Calculated properties

DFT (r2SCAN) predicts that hexagonal diamond Si (space group P63/mmc) (-3% biaxial strain parallel to (10-10)) has a lowest optical phonon at the zone centre (negative if imaginary) of 90.39 cm⁻¹, a mean lattice thermal conductivity at 300 K of 129.1 W/(m K), a lattice thermal conductivity across the c axis at 300 K of 136.0 W/(m K), a lattice thermal conductivity along the c axis at 300 K of 115.1 W/(m K) and a mean lattice thermal conductivity at 300 K with a single isotope of each element of 136.0 W/(m K). Measurements on unstrained Si (Fd-3m) find a thermal conductivity of 150 W/(m K) (bulk). Measurements on unstrained Si (diamond cubic, Fd-3m) find a thermal conductivity of 150 W/(m K) (300 K). Measurements on unstrained Si (diamond, Fd-3m) find a thermal conductivity of 1.5 W/(cm K).
DFT (r2SCAN) predicts that CuInSnTe4 (space group I-4) has a lowest optical phonon at the zone centre (negative if imaginary) of 50.64 cm⁻¹.
DFT (r2SCAN) predicts that CrB-type YGe ([010], [100] shear strain component = +3.6%) has a lowest optical phonon at the zone centre (negative if imaginary) of 107.8 cm⁻¹.
DFT (PBEsol) predicts that BaZnGa (space group P4/nmm) has a lowest optical phonon at the zone centre (negative if imaginary) of 54.31 cm⁻¹, a resistivity from phonons at 300 K (in the basal plane) of 53.29 μΩ cm, a resistivity from phonons at 300 K (along c) of 315.2 μΩ cm, an electron-phonon coupling constant λ of 0.846 and an electrons' mean free path at 300 K of 3.058 nm.
DFT (PBEsol) gives ordered InP0.25As0.25Sb0.5 (space group Pmm2) (+0.5% biaxial strain parallel to (001)) a lowest optical phonon at the zone centre (negative if imaginary) of 33.72 cm⁻¹.
DFT (PBEsol) gives CaScPt2Al (space group I-4m2) a lowest optical phonon at the zone centre (negative if imaginary) of 91.29 cm⁻¹, a resistivity from phonons at 300 K (in the basal plane) of 22.72 μΩ cm, a resistivity from phonons at 300 K (along c) of 21.26 μΩ cm, an electron-phonon coupling constant λ of 0.300 and an electrons' mean free path at 300 K of 7.603 nm.
rVV10 predicts that SnI2 (space group C2/m) has a lowest optical phonon at the zone centre (negative if imaginary) of 19.86 cm⁻¹.
SevenNet-l3i5 (machine-learned potential) predicts that TaV2MoO6 (space group R3) (at 2.5 GPa) has a lowest optical phonon at the zone centre (negative if imaginary) of 136.9 cm⁻¹.
DFT (r2SCAN) gives TlSbCl6 (space group C2/m) a lowest optical phonon at the zone centre (negative if imaginary) of 18.73 cm⁻¹, a mean electronic relative permittivity of 3.104 and a long-wavelength refractive index (mean over directions) of 1.762.
DFT (PBEsol) gives MoIrNiZn (space group I-4m2) a lowest optical phonon at the zone centre (negative if imaginary) of 133.3 cm⁻¹, a resistivity from phonons at 300 K (in the basal plane) of 24.60 μΩ cm, a resistivity from phonons at 300 K (along c) of 56.06 μΩ cm, an electron-phonon coupling constant λ of 0.387 and an electrons' mean free path at 300 K of 4.180 nm.
PET-MAD-S 1.6 (machine-learned potential) gives LiBrF4 (space group I-4) (remark: doubtful: it relaxed to a cell whose proportions differ from the given one's by over 8%) a lowest optical phonon at the zone centre (negative if imaginary) of 123.4 cm⁻¹.
hybrid DFT (HSE06) gives Pd2Au (space group I4/mmm) a lowest optical phonon at the zone centre (negative if imaginary) of 91.46 cm⁻¹.
DFT (PBEsol) gives Hg3Zn3Se4Te2 (space group Cm) (at 2 GPa) a lowest optical phonon at the zone centre (negative if imaginary) of 14.74 cm⁻¹.
r²SCAN+D3(BJ) gives NbS2 (space group R-3m) (at 0.5 GPa) a lowest optical phonon at the zone centre (negative if imaginary) of 222.9 cm⁻¹.
hybrid DFT (HSE06) gives CaIr2SiSn (space group I4mm) a lowest optical phonon at the zone centre (negative if imaginary) of 123.9 cm⁻¹.
DFT (PBEsol) predicts that WTiC2 (space group P31m) has a lowest optical phonon at the zone centre (negative if imaginary) of 100.6 cm⁻¹.